- orthorhombic SiP2 (Pbam), n-type carriers: r2SCAN with spin–orbit coupling (S²σ/τ)_max at T = 300 K 25 ×10¹⁰ W/(m K² s), (S²σ/τ)_max at T = 600 K 64 ×10¹⁰ W/(m K² s), (S²σ/τ)_max at T = 900 K 94 ×10¹⁰ W/(m K² s)
- orthorhombic MgSn2O5 (Cmcm), n-type carriers: r2SCAN with spin–orbit coupling (S²σ/τ)_max at T = 300 K 2.3 ×10¹⁰ W/(m K² s), (S²σ/τ)_max at T = 600 K 6.2 ×10¹⁰ W/(m K² s), (S²σ/τ)_max at T = 900 K 11 ×10¹⁰ W/(m K² s)